First-principles data

unmodified (001) face of monoclinic-phase HfO<sub>2</sub>, etch step HF(g) → F (on 2 Hf) + H (on 1 O) (HF splitting its H-F bond, starting over Hf and O), 1.06 nm^2 surface supercell / RPBE//r2SCAN+rVV10 (remark: not checked against measurements; the surface is metastable, as it has a lower form) / reaction energy from the separated reactants to the product: -1.23 eV
isolated neutral Y–Tc atom pair, lowest state found, referenced to the free atoms / scalar-relativistic PBE0 (remark: not checked against measurements) / interaction energy ΔE<sub>int</sub> at 0.7 Å: 820.3 eV / interaction energy ΔE<sub>int</sub> at 0.8 Å: 502.8 eV / interaction energy ΔE<sub>int</sub> at 0.9 Å: 305.2 eV / interaction energy ΔE<sub>int</sub> at 1 Å: 184.0 eV / interaction energy ΔE<sub>int</sub> at 1.1 Å: 111.1 eV / interaction energy ΔE<sub>int</sub> at 1.2 Å: 66.79 eV
amorphous indium gallium zinc oxide with an atomic ratio of In:Ga:Zn = 3:1:2, Zn atom (neighbours O at 1.94, 1.96 and 2.00 Å; H at 1.68 Å; nearest metal Zn at 3.06 Å; 1.68 Å from the defect) at an O vacancy holding one H (charge +1; as H on metal; the missing O was bonded to 3 In and 1 Zn; nearest metals Zn at 1.7 Å, In at 2.2 Å, In at 2.5 Å, In at 2.6 Å and In at 3.4 Å) / DFT (r2SCAN) (remark: not checked against measurements; a learned potential made the glass; includes a lasting rearrangement of the glass; without the cell's charged background, about 0.2 eV higher per unit of positive charge; with the core hole its sign may differ) / initial-state Zn 1s binding energy relative to the average for zinc in the defect-free film: 0.68 eV / initial-state Zn 1s core-level binding energy shift relative to the same atom in the defect-free structure: 0.57 eV
pseudomorphic Os on bare cubic TaN(100) / RPBE (remark: the same calculation in r2SCAN+rVV10 missed its lab check on wetting; includes a change of the substrate itself; a form with a torn or sheared substrate is lower; a soft, vacancy-free slab, unlike the real crystal; the slab's layers can slide, which moves energies by 0.2 eV) / energy cost per atom of growing monolayer 3 from strain-free bulk metal: 0.61 eV
third transition state in the aqueous cleavage of the Si-N bond of SiF2-NH in the ring SiF2NH(SiH2NH)2 (a cluster model of silicon nitride) by F⁻, 3 further explicit waters, etchant at 1 mol/L, associative path; at this point: Si-F forms / B3LYP-D4/C-PCM / interatomic distance r(Si-N) for the bond to the departing group: 1.959 Å / magnitude of the imaginary wavenumber: 141 1/cm / internuclear distance of the nascent Si–F bond: 2.452 Å / ∠(incoming group···central atom–leaving group): 72 degrees
[Fe(C<sub>2</sub>H<sub>7</sub>NO)(H<sub>2</sub>O)<sub>5</sub>]³⁺ + C<sub>2</sub>H<sub>7</sub>NO ⇌ [Fe(C<sub>2</sub>H<sub>8</sub>NO)<sub>2</sub>(OH)<sub>2</sub>(H<sub>2</sub>O)<sub>2</sub>]³⁺ + H<sub>2</sub>O in water, ligand, in any protonation state: ethanolamine / r2SCAN-D4/SMD//B3LYP-D4 with no outer waters (remark: the same calculation in ωB97M-V/SMD missed its lab check; the method's mean absolute error on like measurements is 8.8 log units) / lg K for complex formation at 25 °C: 8.4
2H-tungsten diselenide (space group P6<sub>3</sub>/mmc), K in an interstitial position (K<sub>i</sub>), Δμ<sub>i</sub> = 0 for all elements, relative to the elemental phases / rev-vdW-DF2 with HSE06 band edges (remark: a lower state may be missing; not converged with the cell's size; not checked against measurements) / formation energy with the Fermi level at midgap: 1.29 eV / stable charge state q at midgap E<sub>F</sub>: 1 e
otherwise H-covered Si(001)-2×1, reaction SnCl4(g) → SnCl3* + Cl* (dissociative adsorption; SnCl3 goes to the Ge atom and Cl to the Si atom) at the two atoms of one dimer (bare Si and bare Ge), 2.36 nm² cell / RPBE//r2SCAN+rVV10 (remark: not checked against measurements) / reaction energy relative to the separated reactants: -1.98 eV
polar orthorhombic (Pca21) HfO2 with Zr on 75% of the cation sites, with the dopants filling adjacent cation planes in turn, normal to the polar phase's b axis, stress-free, Zr24Hf8O64 cell / DFT (r2SCAN) / lattice parameter a: 5.276 Å / b: 5.062 Å / c-axis length: 5.087 Å
hydrogenated amorphous silicon carbonitride (SiCN:H) with 21% H (modelled as Si46N32C26H28), reaction Si-H + NH3 → Si-NH2 + H2 of one molecule with one Si-H bond, at one 1.48 Å bond picked as typical, with the attacked Si bonded to 1 H, 1 N and 2 C, and the leaving H to 1 Si, before the molecule comes / r2SCAN+rVV10 (remark: the glass is a bond-switching model) / Bader atomic charge Q of the attacked silicon centre: 2.78 e / Bader charge q(H) of the leaving atom: -0.66 e
α-cristobalite SiO<sub>2</sub>(101) with 4.9 Q³ silanols/nm², C atom (in C6H16HfN2; bonded to 2 H, N and C; one of 2 alike) of the adsorbed product of the step O-H* + O-Hf(NEtMe)3* → (O)2Hf(NEtMe)2* + HNEtMe (earlier: Hf(NEtMe)4 binds at O-H and loses NEtMe as HNEtMe), coverage = 0.61/nm2 / HSE06 ΔSCF on r2SCAN+rVV10 geometries (remark: not checked against measurements; the product may have lower forms) / shift in C 1s core binding energy relative to carbon attached to 2 H, N and another C in Hf(NMeEt)4 gas: 0.34 eV
tetragonal (P42/nmc) HfO2 with Mg on 3.12% of the cation sites and compensating vacancies on 1.56% of the O sites, clamped to the polar phase's (111) plane at -1% biaxial strain, in its own lowest orientation, one quasi-random Hf31MgO63 cell / r2SCAN+rVV10 (remark: not checked against measurements; the tetragonal cell is distorted, and is tetragonal only on average) / mean optical dielectric constant: 4.68
gas-phase reaction Al(CH3CH(CH3)O)(CH3)2 + Si(NH2)(OSiH3)3 → Al(NHSi(OSiH3)3)(CH3)2 + CH3CH(CH3)OH, second reactant: a molecular model of an amino group on oxide; surface modeled: silicon oxynitride / ωB97X-D3(BJ) (remark: the new group bends back onto the metal, which a surface may not allow) / length of the newly formed Al–N bond in the first product: 1.81 Å / Al–N Mayer bond order in the first product (new bond): 1.01 / q_Al (Hirshfeld, product 1): 0.53 e
bond scission of adsorbed BHCl that gives BCl* and H* on molybdenum (321) / r2SCAN+rVV10//rev-vdW-DF2 (remark: not checked against measurements) / reaction energy with each species adsorbed separately: -0.73 eV
CO adsorbed on Si-terminated PtSi(011) (axes b < a < c) / rev-vdW-DF2 / vibrational zero-point energy change accompanying adsorption: 0.06 eV / net Bader charge of the adsorbate: -0.48 e / ΔΦ upon adsorption (1 adsorbate per 1.58 nm²): -0.10 eV / top harmonic vibrational frequency of the adsorbed species: 1973 1/cm
O–Si bond cleavage in SiO* to form O* and Si* on Ni-terminated δ-Ni<sub>2</sub>Si(100) (axis convention b < a < c) / harmonic transition-state theory on r2SCAN+rVV10//rev-vdW-DF2 (remark: the same calculation in rev-vdW-DF2 missed its lab check on barriers; the surface itself rearranges) / log10(k<sub>rev</sub>/s⁻¹) at 300 °C, per site at unit coverages: 8.8
gas-phase reaction ScCp2I → ScCp2 + I / a collision-limit estimate on PBE0-D3(BJ) (remark: not checked against measurements) / log10 of an upper bound on the high-pressure rate constant in s⁻¹ at 200 °C: -21.5 / log10 of an upper bound on the high-pressure rate constant in s⁻¹ at 300 °C: -14.9 / log10 of an upper bound on the high-pressure rate constant in s⁻¹ at 400 °C: -10.2
carbon (C) (space group Fd-3m), glide on (111) with slip vector 1/2[1-10], shuffle plane, n-type with a carrier density of 10×10²⁰ cm⁻³ / PBEsol on r2SCAN geometries (remark: not checked against measurements) / unstable stacking-fault energy, also relaxed sideways: 7492 mJ/m²
polar orthorhombic zirconium dioxide, Ag substitutional on Zr (Ag<sub>Zr</sub>) / hybrid DFT (HSE06) (remark: less sure for a partly filled d or f shell; the host's gap may be too narrow) / trap level E<sub>t</sub> − E<sub>v</sub> (2−/3−): 2.67 eV / trap depth E<sub>c</sub> − E<sub>t</sub> (2−/3−): 2.85 eV
wurtzite GaN with Li on 8.33% of the cation sites and Ta on 8.33% of the cation sites, stress-free, one quasi-random Ga40Li4Ta4N48 cell / r2SCAN+rVV10 / average Z*<sub>Born</sub>(Ga) for directions perpendicular to c: 2.69 e / mean transverse (Born) effective charge Z*<sub>T</sub> of Ga for displacement and polarization along c: 2.83 e / average Z*<sub>Born</sub>(Li) for directions perpendicular to c: 0.95 e / mean transverse (Born) effective charge Z*<sub>T</sub> of Li for displacement and polarization along c: 1.12 e / average Z*<sub>Born</sub>(Ta) for directions perpendicular to c: 3.96 e / mean transverse (Born) effective charge Z*<sub>T</sub> of Ta for displacement and polarization along c: 4.74 e
N dangling bond (backed by three Ga) near the interface of SiO<sub>2</sub> on GaN(1-100), distance from interface 2 into the GaN: 0.9 Å / hybrid DFT (HSE06) (remark: one site in one model; this method failed its lab check on Si and SiC) / E<sub>t</sub> − E<sub>v</sub> (0/-1), GaN: 1.46 eV
the reaction AlH(N(CH3)3)* → Al(N(CH3)3)* + H* on Al-terminated θ-CuAl2(001) / r2SCAN+rVV10//rev-vdW-DF2 (remark: the same calculation in rev-vdW-DF2 missed its lab check; the surface itself rearranges) / E<sub>a</sub> from the adsorbed reactant: 0.51 eV
gas-phase dissociative ionization e⁻ + GaF3(NCMe) → GaF2(NCMe) + F⁺ + 2 e⁻, NCMe: acetonitrile / r2SCAN-D4//ωB97X-D3(BJ) (remark: not checked against measurements) / thermodynamic threshold energy at 0 K: 23.07 eV
an isolated pair of neutral Co and Tc atoms, lowest electronic state found, relative to the separate atoms / scalar-relativistic MP2 (remark: not checked against measurements) / interaction energy ΔE<sub>int</sub> at 0.3 Å: 7531.4 eV / interaction energy ΔE<sub>int</sub> at 0.35 Å: 5048.8 eV / interaction energy ΔE<sub>int</sub> at 0.4 Å: 3511.9 eV / interaction energy ΔE<sub>int</sub> at 0.45 Å: 2501.9 eV / interaction energy ΔE<sub>int</sub> at 0.5 Å: 1831.3 eV / interaction energy ΔE<sub>int</sub> at 0.6 Å: 1002.1 eV
solid CoCl<sub>2</sub> (space group R-3m), etch reaction CoCl2(s) + PEt3(g) → CoCl2(PEt3)(g) / r2SCAN+rVV10 (remark: another spin state is close in energy) / net reaction energy per atom removed: 0.63 eV
wurtzite zinc(II) oxide, Mg–Mg defect pair (Mg<sub>Zn</sub>–Mg<sub>Zn</sub>), charge 0, atom: O with 2 Mg at 1.96 Å and 2 Zn at 1.97 Å, 2.0 Å from the defect / PBEsol ΔSCF on r2SCAN geometries (remark: such values missed their lab check) / binding-energy shift of the O 1s photoemission peak from its position in the defect-free material: -0.18 eV
gaseous titanium tetrafluoride (TiF4), F atom (bonded to Ti; one of 4 alike), molecule in vacuo / r2SCAN on r2SCAN+rVV10 geometries / ground-state Bader charge of F: -0.60 e / final-state Bader charge of F, including the core-hole charge: 0.08 e
amorphous InZnO_x (In/Zn = 5/1), O atom (bonded to 3 In and 1 Zn; 3.64 Å from the defect) at an O vacancy (charge 0; the missing O was bonded to 4 In; nearest metals In at 2.0 Å, In at 2.1 Å, In at 2.3 Å, In at 2.4 Å and In at 3.5 Å) / HSE06 on r2SCAN geometries (remark: such values missed their lab check; a learned potential made the glass; it may ionize in a larger cell) / nuclear quadrupole coupling constant C_Q of ¹⁷O: -2.42 MHz
unsupported (001) thin film of I41/amd anatase TiO<sub>2</sub> with a thickness of 6 metal-atom layers, clean film held at +2% biaxial lattice strain / r2SCAN+rVV10 (remark: not checked against measurements) / interlayer spacing between cation layers 1 and 2 (numbered from the surface, averaged over both faces): 2.251 Å / interlayer spacing between cation layers 2 and 3 (numbered from the surface, averaged over both faces): 2.331 Å / interlayer spacing between cation layers 3 and 4 (numbered from the surface, averaged over both faces): 2.319 Å
amorphous Al<sub>2</sub>O<sub>3</sub> surface bearing 7.2 OH groups per nm², reaction C3H9OSi* + H2 → C3H10OSi + H* at a full inhibitor layer of chlorotrimethylsilane (bound by SiMe3Cl + H* → SiC3H9* + HCl; 2.7 per nm²), simulation cell cross-section 1.11 nm² / r2SCAN+rVV10 (remark: one patch of a glass that a learned potential made; other bonds change too; the slab has a lower form) / d(H–Al) of the new bond in the product: 1.69 Å
unsupported w-AlN(0001) film (P6_3mc, 7 cation layers), (2×2) surface cell, OH⁻ on the positive face and H⁺ on the negative face, 3 of each added per 33 Å² / r2SCAN+rVV10 (remark: not checked against measurements; sensitive to the arrangement of H; the k-mesh can miss a band edge) / surface ionization energy at the positive end of the polarization: 5.37 eV / ionisation energy at the polarisation's negative face: 3.49 eV / P+ surface electron affinity: 2.67 eV / E<sub>vac</sub> − E<sub>CBM</sub> at the negative polar face: 0.79 eV / computed electronic band gap (counting any surface states): 2.70 eV
silicon (Si) (space group Fd-3m), ordered substitutional alloy with Te occupying 1/16 of the Si sites, Si<sub>15</sub>Te (F-43m), uncharged cell, pure shear stress on (111) along [11-2], other stresses zero / DFT (r2SCAN) / volumetric strain at a shear strain of 1.4%: 0.0 % / volumetric strain at a shear strain of 3.5%: 0.0 % / volumetric strain at a shear strain of 7%: -0.2 % / volumetric strain at a shear strain of 8.8%: -0.3 % / volumetric strain at a shear strain of 10.5%: -0.4 % / volumetric strain at a shear strain of 14%: -0.7 %